Simulation summary

DFT-PBEsol run on AlInZn3 [P63mc] finished: bulk modulus B = 68 GPa
DFT-PBEsol run on BiAg2NaBrCl5 [P1] finished: bulk modulus B = 29 GPa
rVV10 run on Mo2O2Br7Cl [P1] finished: bulk modulus B = 20 GPa
DFT-HSE06 run on Ga2Pd2CaSr [P-3m1] finished: bulk modulus B = 56 GPa